DFT results

We ran r2SCAN+D4 on Y₃BiSe₆ (P2₁/m) and found that its density is 6.24 g/cm^3 and its formation energy ΔE_cp relative to the most competing phases is 31 meV atom⁻¹.
We ran r2SCAN+rVV10 on BaIr₂Sb₂ (I4/mmm) and found that its density is 10.36 g/cm^3, its formation energy ΔE_cp relative to the most competing phases is 81 meV atom⁻¹, its E_coh per atom is 5.15 eV/atom and its density of states at the Fermi level is 0.54 per eV per atom.